First-principles data

DFT (r2SCAN) gives RhW4Nb5 (P4/mmm) a bulk resistivity times mean free path along the axis where the product is largest of 16.5 ×10⁻¹⁶ Ω m².